With PBE+D3(BJ), we obtain for BiSbSe2Te [C2/m] a lattice constant a of 19.36 Å, a lattice constant b of 4.167 Å, a lattice constant c of 7.235 Å, a density of 7.068 g/cm³, a mean distance to the nearest neighbour of 2.887 Å and a β of the conventional cell of 97.07 °.